| Compound | Symmetry | Method | Result |
|---|---|---|---|
| Mg5ZnTe3Se3 | No. 146 | DFT (PBEsol) | bulk modulus B_0 43 GPa |
| CuRh4Ti5 | No. 123 | DFT-LDA | V/N 14.1 Å^3/atom |
| FrCsKLaI6 | No. 216 | DFT (PBEsol) | max. Γ phonon freq. (computed cell) 150.6 1/cm |
| ScBiO3 | No. 148 | PBEsol0 | theoretical min. direct gap 4.100 eV |